Computed values

bilayer of H-MoSTe (S-Mo-Te from the bottom) in AbA CbC stacking, anion positions in capital letters, lowest atomic plane first
functional: HSE06-D3(BJ) on r2SCAN+rVV10 geometries
remark: not checked against measurements; rough, as the gap is nearly or fully closed
electrostatic potential difference (vacuum above minus vacuum below): 2936.5 mV

one O atom on free-standing graphene with a six-atom hole (one ring) whose 6 rim atoms are replaced by O
functional: rev-vdW-DF2 on r2SCAN+rVV10 geometries
remark: r2SCAN+rVV10 missed the one such barrier measured; the top is that of leaving the landing site, not of the opening itself; changing places with one of the sheet's atoms may be far easier; partly strain, at r2SCAN+rVV10's lattice constant
E(TS) − E(sheet) − E(free atom) for passage through the sheet: -0.25 eV
transition-state energy for passing through the sheet, relative to ½ O2: 2.81 eV
penetration TS energy referenced to an adatom on the defect-free sheet: 1.92 eV

amorphous mixed oxide of indium, gallium and zinc in the atomic proportions 1:4:1, O atom (bonded to 1 In, 2 Ga and 1 Zn; 2.59 Å from the defect) at an O vacancy (charge 0; the missing O was bonded to 1 In, 2 Ga and 1 Zn; nearest metals Ga at 1.5 Å, Zn at 1.7 Å, Ga at 2.3 Å, In at 2.3 Å and Ga at 3.5 Å)
functional: LAK on r2SCAN geometries
remark: such values missed their lab check; a learned potential made the glass
NQCC C_Q for ¹⁷O: 0.87 MHz

an O vacancy in amorphous In-Sn oxide (In:Sn = 1:1)
functional: HSE06 (relaxed in HSE06)
remark: a learned potential made the glass; not checked against measurements
standard deviation over sites of the lowest single-hop vacancy migration barrier, charge +2: 0.27 eV

a-In-Zn-O (cation ratio In:Zn = 5:1), Zn atom (bonded to 4 O at 1.95 to 2.05 Å), quenched, defect-free, sample ID 7
functional: LAK on r2SCAN geometries
remark: such values missed their lab check; a learned potential made the glass
⁶⁷Zn quadrupolar coupling constant C_Q: 21.3 MHz

clean (001) face of HfO2 in the monoclinic phase, Cl atom (bonded to Si, and to Hf of the surface) of intact adsorbed Si2Cl6, adsorbed at an areal density of 0.95/nm²
functional: HSE06 ΔSCF on r2SCAN+rVV10 geometries
remark: not checked against measurements; the surface is metastable, as it has a lower form; at best metastable, as a reacted form is lower
E_B(Cl 2p3/2) − E_B(Cl 2p3/2, Cl bonded to Si in Si2Cl6 gas): -1.24 eV

GaN (space group P63mc) doped with 2.7×10²¹ cm⁻³ Sb (6.25% of the N sublattice), periodically repeated neutral dopants, lattice constants fixed at the undoped r2SCAN values, no SOC
functional: HSE06 on r2SCAN geometries
remark: not checked against measurements; the valence band edge is ill-defined
calculated mean energy of the third-lowest impurity band in the gap (above the valence band edge): 1.66 eV
calculated bottom of the third-lowest impurity band in the gap (above the valence band edge): 0.83 eV
calculated top of the third-lowest impurity band in the gap (above the valence band edge): 2.31 eV
filling of the third-lowest impurity band in the gap: 100 %
share on Sb of the third-lowest impurity band in the gap: 43 %
share on Sb's neighbors of the third-lowest impurity band in the gap: 22 %

gaseous HfCl3(O2CH), name: trichloro(formato)hafnium
functional: G0W0@ωB97X-D3(BJ)//ωB97X-D3(BJ)
remark: not checked against measurements
binding energy of occupied level 7, counted from the highest, with levels of like energy grouped: 13.4 eV
binding energy of occupied level 8, counted from the highest, with levels of like energy grouped: 13.5 eV
binding energy of occupied level 9, counted from the highest, with levels of like energy grouped: 14.3 eV
binding energy of occupied level 10, counted from the highest, with levels of like energy grouped: 16.9 eV
binding energy of occupied level 11, counted from the highest, with levels of like energy grouped: 17.8 eV
binding energy of occupied level 12, counted from the highest, with levels of like energy grouped: 18.5 eV

monoclinic ZrO2 (P21/c), Cl on O's site next to Ge on Zr's site, charge 0, spin 1/2, on the O site with 3 Zr at a mean 2.09 Å, about C1 symmetry, nucleus: Ge with 4 O at 1.82 to 2.16 Å and 1 Cl at 2.43 Å, part of the defect and with the most spin
functional: r2SCAN on HSE06 geometries
remark: this charge is never the stable one
spin density integrated over the atom's Voronoi cell: 0.429 electrons

Mo(C6H6)* → Mo* + C6H6* on the Mo(321) surface
functional: r2SCAN+rVV10//rev-vdW-DF2
remark: the same calculation in rev-vdW-DF2 missed its lab check; an adsorbate's ring lies on the surface, and has nearly left its metal
transition-state energy relative to the adsorbed reactant: 0.52 eV

F at the Al Σ3 (111)[1-10] symmetric tilt GB (fcc), Γ = 1/0.83 atoms/nm²
functional: r2SCAN
remark: only its sign was checked against measurements
change in ideal work of separation per segregant atom, Rice-Wang thermodynamic model, segregant remaining at its as-fractured site (negative if embrittling): -1.33 eV
change in ideal work of separation per area, solute remaining where cleavage leaves it: -0.26 J m-2

Ge(100)-(2×1) with the dangling bond of every dimer atom saturated by one H, O atom (in Cl2MoO2; bonded to Mo) of reacted MoO2Cl2 (inserted into a surface Ge-Ge bond), adsorbed at an areal density of 0.78/nm²
functional: r2SCAN ΔSCF on r2SCAN+rVV10 geometries
remark: its lab check passed, but had no case like this; other products may be lower; less sure, as electrons probably drifted into a level that the hole pulls down
E_B(O 1s) (adsorbate-free surface E_vac = 0, calibrated to one experimental line): 535.53 eV

P21/c HfO2 with 12.5% of the cations replaced by Y, charge-balanced by O vacancies at 3.12% site concentration, in-plane cell vectors of the polar phase's (111) plane scaled by +2% biaxial strain, own orientation of lowest energy, one special quasi-random Hf28Y4O62 cell
functional: HSE06 on r2SCAN+rVV10 geometries
remark: not checked against measurements
HOMO energy relative to the polar Pca2_1 film, anion-aligned: -0.17 eV
ΔE_CBM vs polar Pca21 film (anion alignment): -0.25 eV

perovskite-type SrHfO3 with 2 In on the Hf sublattice and 1 vacancy on the O sublattice per 8 formula units, lowest-energy configuration found, zero stress, space group Pm, pseudocubic axes with a ≤ b ≤ c
functional: PBEsol on r2SCAN+rVV10 geometries
remark: not checked against measurements
average Born effective charge of In along the a axis: 2.21 e
mean Born charge of indium in the b direction: 3.62 e
⟨Z*_cc⟩ of In: 3.66 e
average Born effective charge of O along the a axis: -2.55 e
mean Born charge of oxygen in the b direction: -2.64 e
⟨Z*_cc⟩ of O: -2.64 e

SiCl2N(C(CH3)(NCH3))(CH3)* + Cl* formation from SiCl3N(C(CH3)(NCH3))(CH3)* on (110)-oriented, Co/Si-terminated CoSi2
functional: harmonic transition-state theory on r2SCAN+rVV10//rev-vdW-DF2
remark: the same calculation in rev-vdW-DF2 missed its lab check on barriers; a lower, chelated state may have been missed; the saddle is mainly another motion than the bond's breaking
log10 k_fwd (s⁻¹) at 200 °C: 8.1
log10 k_fwd (s⁻¹) at 300 °C: 8.6
log10 k_fwd (s⁻¹) at 400 °C: 9.1

sapphire (Al2O3), germanium substitutional on aluminum (Ge_Al), total spin moment of 0 μB in the +1 charge state and 1 μB in the 0 charge state
functional: r2SCAN + one-dimensional multiphonon theory with HSE06 coupling
remark: one charge is never the lowest (negative U); from an extrapolated curve; near or past the s-wave limit, so it only shows fast capture; such values missed their lab check badly, and real capture can be far faster
electron capture cross section by direct multiphonon emission at room temperature for the defect in charge state +1: 1.2e-12 cm²